Relaxed structures from a DFT study of the gas-phase ligand exchange Co(tmeda)Cl2 + SiH2Cl2 → CoH(tmeda)Cl + SiHCl3; tmeda: tetramethylethylenediamine

They can include metastable forms and fragments. Learned potentials proposed many of the starting structures.

The reactants' complex (6 C, 4 Cl, 1 Co, 18 H, 2 N and 1 Si atoms, quartet), relaxed in ωB97X-D3(BJ):
32
pbc="F F F"
Co -0.738 -0.53 0.591
C 0.219 1.409 2.709
H -0.521 0.985 3.401
H 1.109 0.767 2.728
H 0.481 2.431 3.041
N -0.349 1.43 1.352
C -1.572 2.251 1.345
H -1.34 3.294 1.631
H -2.293 1.823 2.052
H -2.048 2.234 0.358
C 0.648 1.926 0.381
H 0.793 3.018 0.49
H 1.606 1.441 0.617
C 0.236 1.598 -1.049
H 0.97 2.019 -1.76
H -0.734 2.063 -1.274
N 0.094 0.139 -1.254
C 1.406 -0.492 -1.486
H 1.866 -0.098 -2.411
H 1.271 -1.576 -1.577
H 2.072 -0.313 -0.634
C -0.799 -0.132 -2.396
H -0.874 -1.216 -2.544
H -0.406 0.335 -3.318
H -1.803 0.252 -2.175
Cl 0.808 -1.761 1.651
Cl -2.933 -0.677 0.377
Cl 0.796 -6.256 -0.997
Si 0.661 -4.442 -0.03
H 1.904 -3.723 -0.344
H 0.409 -4.734 1.385
Cl -0.939 -3.464 -0.861
